[r²SCAN] 4H-SiC, Mg on the C site, 4H, Mg_C(k), q = 0, relaxed to an off-site Mg_i–V_C-like geometry: closest Mg···C contact distance among C atoms adjacent to Mg or to its site before relaxation = 2.09 angstrom, longitudinal spring constant between magnesium and its nearest carbon atom among the neighbors of its relaxed and initial positions = 6.0 eV/Å², length of each of the 2nd through 3rd shortest Mg–C contacts, counting neighbors of Mg and of its unrelaxed position = 2.11 angstrom, Mg–C stretching force constant for the 2nd to 3rd nearest C atoms among the neighbors of Mg and of its initial site = 5.3 eV/Å², interatomic distance from Mg to each of its 2 nearest Si among the neighbours of Mg and of its original site = 2.26 angstrom, spring constant for stretching between magnesium and each of the 2 closest silicon atoms adjacent to it or to its initial position = 12.2 eV/Å²